Calculated properties

compound & space group & system & method & remark & result & experimental value \\
\hline
wurtzite CdSe & P63mc & B on Cd's site & r2SCAN+rVV10 with HSE06 band edges + a hydrogenic model with r2SCAN's band mass & spin-orbit coupling matters here, and is left out; this method missed its lab check & ε(+1/0) − E$_v$ 1.57 eV; E$_c$ − ε(+1/0) 0.02 eV & - \\
Nb on W's site in free-standing monolayer 2H-WSe2 & - & - & HSE06 & depends on the cell's size; such values missed their lab check & ε(+1/0) − E$_v$ -0.22 eV; E$_c$ − ε(+1/0) 2.29 eV; vacuum-aligned ε(+1/0) -5.69 eV; ε(0/-1) − E$_v$ 0.51 eV; E$_c$ − ε(0/-1) 1.57 eV; vacuum-aligned ε(0/-1) -4.97 eV & - \\
YAG (yttrium aluminum garnet) & - & interstitial titanium atom (Ti$_\text{i}$) & HSE06 & a lower state may be missing; less sure for a partly filled d or f shell; the host's gap may be too narrow; this method missed its lab check & ε(+4/+3) − E$_v$ 2.64 eV; E$_c$ − ε(+4/+3) 3.66 eV; ε(+3/+2) − E$_v$ 4.15 eV; E$_c$ − ε(+3/+2) 2.14 eV; ε(+2/0) − E$_v$ 5.66 eV; E$_c$ − ε(+2/0) 0.63 eV & - \\
carbon (C) & No. 227 & boron–silicon defect pair (BC–SiC), ground-state structure at each charge state q & HSE06 & the pair may not be bound & ε(0/-1) − E$_v$ 1.52 eV; dε(0/-1)/dP, referenced to the VBM 2 meV/GPa; pressure coefficient of the depth of the (0/-1) charge transition level below the conduction band edge 3 meV/GPa & - \\
W-substitutional Nb in freestanding ML 2H-WTe$_2$ & - & - & rev-vdW-DF2 & depends on the cell's size; a carrier spreads over the cell; such values missed their lab check & ε(0/-1) − E$_v$ 0.35 eV; E$_c$ − ε(0/-1) 0.75 eV; vacuum-aligned ε(0/-1) -4.55 eV & - \\
ferroelectric LiNbO3 & R3c & Cu on Li's site & G0W0@r2SCAN + r2SCAN relaxation energies & less sure for a partly filled d or f shell; the carriers may be the host's own; a charge may not be stable; the host's gap is unsure; not converged with the cell's size; not checked against measurements & ε(+4/+3) − E$_v$ 0.55 eV & - \\
diamond cubic silicon & No. 227 & iridium at a substitutional site (IrSi) & G0W0@r2SCAN + r2SCAN relaxation energies & not converged with the cell's size; spin-orbit coupling matters here, and is left out; less sure for a partly filled d or f shell; a charge may not be stable; not checked against measurements & ε(0/-1) − E$_v$ 1.15 eV & Si (Fd-3m): defect level below the conduction band = 0.24 eV (for Ir, acceptor, substitutional, DLTS) \\
single interstitial Cu atom in a-GeSe$_2$ & - & averaged over the lowest-energy site in each cell & r2SCAN & not checked against measurements; a learned potential made the glass; the guest binds to a flaw of the glass in some cells; a charge between them is left out, as it didn't stay on the guest & ε(+1/-1) − E$_v$ 0.59 eV & - \\
IGZO (InGaZnO$_4$) & No. 10 & gallium–lithium defect pair (GaZn–LiZn), cations ordered, energetically most favourable configuration at each charge & HSEsol & not checked against measurements & ε(+1/0) − E$_v$ 0.14 eV; dε(+1/0)/dP, referenced to the VBM -23 meV/GPa; pressure coefficient of the depth of the (+1/0) charge transition level below the conduction band edge 46 meV/GPa & - \\
rutile titania & - & interstitial ruthenium atom (Ru$_\text{i}$) & DD-RSH-CAM & a lower state may be missing; less sure for a partly filled d or f shell; this method missed its lab check & ε(+2/+1) − E$_v$ 3.49 eV; E$_c$ − ε(+2/+1) 0.59 eV & - \\
bixbyite yttria & - & gallium at the yttrium position (GaY), lattice site of multiplicity 8 and Wyckoff letter a, bonded to 6 O, bond lengths averaging 2.28 Å & G0W0@r2SCAN + r2SCAN relaxation energies & the host's gap may be too narrow; the carriers probably lie mostly on the host's atoms; not converged with the cell's size; not checked against measurements & ε(0/-2) − E$_v$ 5.05 eV & - \\
zincblende gallium(III) arsenide & No. 216 & bismuth at the gallium position (BiGa) & HSE06 & spin-orbit coupling matters here, and is left out & ε(+2/+1) − E$_v$ 0.37 eV; E$_c$ − ε(+2/+1) 0.99 eV; ε(+1/0) − E$_v$ 0.81 eV; E$_c$ − ε(+1/0) 0.55 eV & - \\
monoclinic HfO2 & P21/c & Ti on Hf's site next to interstitial H, in its lowest form at each charge & r2SCAN & the pair may not be bound; not checked against measurements & ε(0/-2) − E$_v$ 3.57 eV; dε(0/-2)/dP, referenced to the VBM 18 meV/GPa; pressure coefficient of the depth of the (0/-2) charge transition level below the conduction band edge -13 meV/GPa & - \\
zinc telluride (ZnTe) & No. 216 & titanium at the zinc position (TiZn) & DD-RSH-CAM & spin-orbit coupling matters here, and is left out; less sure for a partly filled d or f shell; this method missed its lab check & ε(+1/0) − E$_v$ 0.69 eV; E$_c$ − ε(+1/0) 2.12 eV & - \\
indium aluminum arsenide (In$_3$AlAs$_4$) & No. 215 & interstitial silicon atom (Si$_\text{i}$), ordered alloy & G0W0@r2SCAN + r2SCAN+rVV10 relaxation energies & a charge may not be stable; a lower state may be missing; the guest may have taken a host atom's site; spin-orbit coupling matters here, and is left out; an unsure finite-size correction; not converged with the cell's size; not checked against measurements & ε(+4/+2) − E$_v$ 0.15 eV & - \\
alpha-aluminum oxide & No. 167 & vanadium at the aluminum position & r2SCAN with HSE06 band edges & less sure for a partly filled d or f shell; the host's gap may be too narrow; this method missed its lab check & ε(+2/+1) − E$_v$ 1.92 eV; E$_c$ − ε(+2/+1) 6.19 eV; ε(+1/0) − E$_v$ 3.06 eV; E$_c$ − ε(+1/0) 5.05 eV; ε(0/-1) − E$_v$ 5.22 eV; E$_c$ − ε(0/-1) 2.89 eV & - \\
Mn_W–H_ad complex in free-standing monolayer 2H-WS$_2$ & - & - & rev-vdW-DF2 & its spin or shape changed in this method; such values missed their lab check & ε(+1/0) − E$_v$ 0.48 eV; E$_c$ − ε(+1/0) 1.38 eV; vacuum-aligned ε(+1/0) -5.45 eV & - \\
4H-SiC & P63mc & vacancy of C next to a vacancy of Si, on the hexagonal site of Si and the quasi-cubic site of C, net spin 2 μB at charge 0 and 1 μB at charge -1, in a metastable form at charge -1 & r2SCAN & the spin is unsure; this method missed its lab check & ε(0/-1) − E$_v$ 1.62 eV; E$_c$ − ε(0/-1) 0.98 eV & - \\
3R-molybdenum disulphide & No. 160 & carbon at the sulfur position (CS), lattice site of multiplicity 3 and Wyckoff letter a, bonded to 3 Mo, bond lengths averaging 2.40 Å & HSE06 & - & ε(0/-1) − E$_v$ 0.64 eV; E$_c$ − ε(0/-1) 0.70 eV & - \\
diamond-cubic Ge & Fd-3m & O on Ge's site, net spin 0 μB at charge 0 and 1 μB at charge -1 & DD-r2SCAN & it has rearranged away from the named sites & ε(0/-1) − E$_v$ 0.25 eV; E$_c$ − ε(0/-1) 0.46 eV & Ge (Fd-3m): defect level above the valence band = 0.3 eV (for O, acceptor (0/-), substitutional) \\
zinc-blende GeSi & F-43m & Pd on Ge's site & G0W0@r2SCAN + r2SCAN relaxation energies & less sure for a partly filled d or f shell; a charge may not be stable; not converged with the cell's size; not checked against measurements & ε(-1/-2) − E$_v$ 1.15 eV & - \\
Te-substitutional Cu in freestanding ML 2H-MoTe$_2$ & - & - & dielectric-dependent range-separated hybrid r2SCAN & such values missed their lab check & ε(+1/0) − E$_v$ 0.55 eV; E$_c$ − ε(+1/0) 1.35 eV; vacuum-aligned ε(+1/0) -4.84 eV; ε(0/-1) − E$_v$ 1.20 eV; E$_c$ − ε(0/-1) 0.71 eV; vacuum-aligned ε(0/-1) -4.20 eV & - \\
zincblende gallium antimonide & No. 216 & sulfur at the antimony position (SSb) & HSE06 & an unsure finite-size correction; not converged with the cell's size; spin-orbit coupling matters here, and is left out; this method missed its lab check & ε(+1/0) − E$_v$ 0.81 eV; E$_c$ − ε(+1/0) 0.07 eV & GaSb (F-43m): defect level below the conduction band = 0.075 eV (for S, donor, below the zone-centre conduction edge; state associated with X minima, hydrostatic pressure electrical measurements) \\
Mo-substitutional Au in freestanding ML 2H-MoSe$_2$ & - & - & rev-vdW-DF2 & such values missed their lab check & ε(0/-1) − E$_v$ 0.98 eV; E$_c$ − ε(0/-1) 0.51 eV; vacuum-aligned ε(0/-1) -4.55 eV; ε(-1/-2) − E$_v$ 1.87 eV; E$_c$ − ε(-1/-2) -0.37 eV; vacuum-aligned ε(-1/-2) -3.67 eV & - \\
wurtzite gallium(III) nitride & No. 186 & nitrogen antisite on the gallium site (NGa), total spin moment of 0 μB in the +2 charge state and 1 μB in the +1 charge state, with a metastable structure in the +1 charge state & r2SCAN & this method missed its lab check & ε(+2/+1) − E$_v$ 0.42 eV; E$_c$ − ε(+2/+1) 1.94 eV & - \\
adsorbed F atom (F_ad) on free-standing monolayer 1T-PtS$_2$ & - & - & dielectric-dependent range-separated hybrid r2SCAN & such values missed their lab check & ε(+1/0) − E$_v$ 1.46 eV; E$_c$ − ε(+1/0) 1.70 eV; vacuum-aligned ε(+1/0) -5.81 eV; ε(0/-1) − E$_v$ 2.18 eV; E$_c$ − ε(0/-1) 0.98 eV; vacuum-aligned ε(0/-1) -5.09 eV & - \\
cristobalite-like germanium diselenide & No. 122 & zinc at the germanium position (ZnGe) & r2SCAN+rVV10 with HSE06 band edges & - & ε(0/-2) − E$_v$ 0.96 eV; E$_c$ − ε(0/-2) 1.42 eV & - \\
zircon-type hafnium orthosilicate & - & yttrium at the hafnium position (YHf) & HSE06 & a lower state may be missing; the host's gap may be too narrow; not checked against measurements & ε(+1/-1) − E$_v$ 0.38 eV; E$_c$ − ε(+1/-1) 6.84 eV & - \\
bixbyite indium(III) oxide & - & palladium at the indium position (PdIn), lattice site of multiplicity 8 and Wyckoff letter a, bonded to 6 O, bond lengths averaging 2.18 Å & HSE06 & less sure for a partly filled d or f shell; the host's gap may be too narrow & ε(+1/0) − E$_v$ 2.27 eV; E$_c$ − ε(+1/0) 0.34 eV & - \\
zinc-blende AlAs & F-43m & C on As's site & HSE06 + a hydrogenic model with r2SCAN's band mass & not checked against measurements & ε(0/-1) − E$_v$ 0.10 eV; E$_c$ − ε(0/-1) 1.99 eV & - \\
rhombohedral yttrium oxyfluoride & No. 166 & zirconium at the yttrium position (ZrY) & DD-RSH-CAM & less sure for a partly filled d or f shell; the host's gap may be too wide; this method missed its lab check & ε(+1/0) − E$_v$ 6.77 eV; E$_c$ − ε(+1/0) 1.76 eV & - \\
tetragonal perovskite PTO & - & interstitial tungsten atom (W$_\text{i}$) & DD-RSH-CAM & a lower state may be missing; spin-orbit coupling matters here, and is left out; less sure for a partly filled d or f shell; the guest may have taken a host atom's site; this method missed its lab check & ε(+5/+3) − E$_v$ 2.09 eV; E$_c$ − ε(+5/+3) 1.79 eV & - \\